1. AgCu3O2 (R-3m, no. 166): AM05 θ_D from the mean sound velocity 158.5 K
2. 2H-silicon carbide (P63mc, no. 186): PBEsol θ_D from the mean sound velocity 1136 K [experiment: SiC (3C, F-43m): Debye temperature 1200 K (300 K)]
3. WZ indium arsenide: SCAN (remark: doubtful) θ_D from the mean sound velocity 215.2 K [experiment: InAs (cubic, F-43m): Debye temperature 248 K (300 K)]
4. HfTiN2 (P4/mmm, no. 123), cell parameters taken from HfZrN2: PBEsol θ_D from the mean sound velocity 564.8 K
5. Zn5Se2Te3 (I-4m2, no. 119): PBE θ_D from the mean sound velocity 234.0 K
6. InAlSb2 (R3m, no. 160): PBE θ_D from the mean sound velocity 227.9 K
7. InScO3 (R3m, no. 160): PBEsol θ_D from the mean sound velocity 467.9 K
8. Ti2VPt (Fm-3m, no. 225): PBEsol θ_D from the mean sound velocity 367.7 K
9. Al3PAsSb (Imm2, no. 44), cell parameters taken from Ga3PAsSb: PBEsol θ_D from the mean sound velocity 367.1 K
10. GeSi5C5Sn (Cm, no. 8): PET-MAD-S 1.6 (machine-learned potential) θ_D from the mean sound velocity 750.4 K
11. magnesium phosphide (Mg3P2) (P-3m1, no. 164): vdW-DF-C09 θ_D from the mean sound velocity 459.6 K
12. Mo3Ag (Pm-3m, no. 221): PBEsol θ_D from the mean sound velocity 404.2 K
13. indium phosphide (InP) (P63/mmc, no. 194): GFN1-xTB (tight binding) θ_D from the mean sound velocity 322.2 K [experiment: InP (F-43m): Debye temperature 321 K]
14. In3BP2As2 (R3m, no. 160): r2SCAN θ_D from the mean sound velocity 288.9 K
15. SiGe (P63/mmc): PET-OMat-S (machine-learned potential) θ_D from the mean sound velocity 226.6 K
16. cadmium ferrite (CdFe2O4) (I41/amd, no. 141): PBEsol θ_D from the mean sound velocity 369.8 K
17. Sn4Ge9Si3 (Cm): MACE-MPA-0 (machine-learned potential) θ_D from the mean sound velocity 264.8 K
18. GaAl (R-3m, no. 166): MACE-MPA-0 (machine-learned potential) θ_D from the mean sound velocity 245.2 K
19. In5GaP2As4 (Cm, no. 8): PET-OMAD-S+D3(BJ) (machine-learned potential) θ_D from the mean sound velocity 254.3 K
20. InGa3N2As2 (Pm, no. 6): SevenNet-l3i5 (machine-learned potential) θ_D from the mean sound velocity 258.7 K
21. GaBSb2 (P3m1, no. 156): PBEsol θ_D from the mean sound velocity 300.0 K
22. MgCd3S2Se2 (P3m1, no. 156): PBEsol+D3 θ_D from the mean sound velocity 188.0 K
23. Mg2SnO4 (Pbam): PET-OMat-S (machine-learned potential) θ_D from the mean sound velocity 544.6 K
24. beta-sodium gallate: PBEsol θ_D from the mean sound velocity 408.1 K
25. RuOS (Pmn21, no. 31): PBEsol θ_D from the mean sound velocity 581.7 K
26. Si3GeO8 (Cmmm, no. 65): PBE θ_D from the mean sound velocity 998.7 K
27. ZrWC2 (P4/mmm), on the lattice of ZrTaC2: PBEsol θ_D from the mean sound velocity 604.1 K
28. NaYOS (Pmm2, no. 25): PBEsol θ_D from the mean sound velocity 186.2 K
29. TaP (I41md): PBEsol θ_D from the mean sound velocity 437.5 K
30. Ga2Al2BP5 (R3m): PET-OMat-S+D3(BJ) (machine-learned potential) θ_D from the mean sound velocity 503.3 K
31. MoTiN2 (P4/mmm, no. 123): rev-vdW-DF2 θ_D from the mean sound velocity 640.9 K
32. LiAgH2 (R-3m): PBEsol θ_D from the mean sound velocity 310.7 K